Calculated properties

Compound & Space group & Method & Remark & Highest optical phonon frequency at Γ [cm⁻¹] \\
\hline
tetragonal Ru₂TaTi & P4/mmm, no. 123 & DFT (PBEsol) & without LO-TO splitting & 277 \\
trigonal NbBaAsO₆ & P312, no. 149 & MACE-MPA-0 (machine-learned potential) & without LO-TO splitting & 708 \\